DFT results

DFT (PBEsol) run on Al3Ti (I4/mmm), randomly located oxygen interstitial defects (O_i), 3.1 point defects per 100 sites of the D0₂₂ lattice finished: shortest distance from O to the nearest O = 2.53 Å, shortest distance from O to the nearest Ti = 2.00 Å, shortest distance from O to the nearest Al = 1.78 Å, shortest distance from Ti to the nearest Ti = 3.62 Å, shortest distance from Ti to the nearest Al = 2.55 Å, shortest distance from Al to the nearest Al = 2.63 Å
DFT (PBEsol) run on RhSi (Pnma), randomly located oxygen interstitial defects (O_i), 3.0 for every 100 atomic sites of the perfect crystal (remark: many defects may have changed form on relaxing) finished: shortest distance from O to the nearest O = 3.82 Å, shortest distance from O to the nearest Rh = 1.98 Å, shortest distance from O to the nearest Si = 1.66 Å, shortest distance from Rh to the nearest Rh = 2.74 Å, shortest distance from Rh to the nearest Si = 2.25 Å, shortest distance from Si to the nearest Si = 2.50 Å